First-principles data

* MgTiRhIn (space group F-43m, #216): PBEsol on HSE06 bands + spin-orbit coupling direction-averaged μe at room temperature 47.99 cm²/Vs, directionally averaged hole mobility at room temperature 26.90 cm²/Vs
* Pt10CuNi (space group Imm2): hybrid DFT (HSE06) calculated band gap 0.00 eV
* K2PtSe2 (space group Immm, #71), sheared by +0.75% between the [100] and [010] axes: DFT (r2SCAN) mean nearest-neighbour distance 2.832 Å, shortest K–X distance (X in the first shell) 3.345 Å, first-shell K bond distance (max.) 4.280 Å
* WTaSi2 (space group P-6m2, #187): DFT (r2SCAN) enthalpy of formation -0.14 eV atom⁻¹
* SiSSe (space group Ima2, #46), +2% biaxial (010) strain at constant perpendicular cell length: SCAN+rVV10 (remark: doubtful: it relaxed to a cell whose proportions differ from the given one's by over 8%) energy relative to the unstrained structure 3.615 meV/atom, average in-plane stress (σxx + σyy)/2 (tensile > 0) 1.193 GPa
* Fe4HfSi3 (space group P4/mmm): hybrid DFT (HSE06) (remark: doubtful) calculated direct band gap 0.741 eV
* CsYZnSe3 (space group Cmcm): vdW-DF3-opt2 calculated direct band gap 2.029 eV [measured: band gap 2.29 eV (orthorhombic, single crystal, (001) face)]
* montroydite (HgO), sheared by +3.38% between the [100] and [001] axes: HSE06+D3 (remark: doubtful: two programs disagree under rVV10) mean nearest-neighbour distance 2.027 Å, shortest Hg–X distance (X in the first shell) 2.024 Å, first-shell Hg bond distance (max.) 2.037 Å
* VAg3Au (space group Cmcm, #63): DFT-PBEsol (remark: not the ground state; doubtful) N(E) within ~0.4 eV of EF 0.713 states/eV per atom, isotropic shear modulus μ (Hill approximation) 39.81 GPa, aggregate Young's modulus Y (VRH) 109.6 GPa, highest Gamma-point phonon wavenumber of the calculated cell 230.8 cm⁻¹, mixing energy relative to VAu4 and VAg4 in the I4/mmm structure 22.06 meV/atom, Poisson's ratio (Hill) 0.376
* TiAuAl (space group F-43m, #216): DFT (LDA) me* 0.60 m₀
* BaYLiAg (space group I4/mmm, #139): hybrid DFT (HSE06) enthalpy of formation -0.07 eV atom⁻¹
* CsZnAs (space group P63/mmc): vdW-DF-cx directional harmonic mean hole mass ⟨1/mh*⟩⁻¹ 0.088 m₀, isotropic shear modulus μ (Hill approximation) 23.31 GPa, aggregate Young's modulus Y (VRH) 57.04 GPa, elastic tensor component C11 82.73 GPa, elastic tensor component C12 26.12 GPa
* Mg2BeZn3Te6 (space group P3m1, #156): DFT-PBEsol softest optical mode frequency at q = 0 (negative if unstable) 22.03 cm⁻¹, average high-frequency dielectric constant 7.578, κL perpendicular to c at room temperature 9.655 W m-1 K-1, long-wavelength index of refraction (isotropic average) 2.753
* Ca2La2O2S3 (space group C2/m): hybrid DFT (HSE06) calculated band gap 3.11 eV
* Ga2InNAs2 (space group Cm, #8): DFT (r2SCAN) N(E) within ~0.4 eV of EF 0.056 states/eV per atom, highest Gamma-point phonon wavenumber of the calculated cell 565.7 cm⁻¹
* Mg3Hf4Zr2 (space group P-1, #2), pressure: 1 GPa: hybrid DFT (HSE06) calculated band gap 0.00 eV